Calculated properties

crystal & system & method & remark & highest H vibrational frequency in the harmonic approximation [1/cm] & net Bader charge of H [e] \\
\hline
H interstitial in amorphous In-Ga-Sn-O (In:Ga:Sn = 1:1:1) & q = -1, d(H–In) = 1.76 Å, d_min(H···O) = 2.49 Å & r2SCAN & a learned potential made the glass; this method's wavenumbers just missed their lab check & 1632 & -0.41 \\
interstitial H in amorphous Sn-Zn-O with an Sn/Zn atomic ratio of 1/1 & q = -1, d(H–Sn) = 1.77 Å, d_min(H···O) = 2.64 Å & r2SCAN & a learned potential made the glass; this method's wavenumbers just missed their lab check & 1617 & -0.39 \\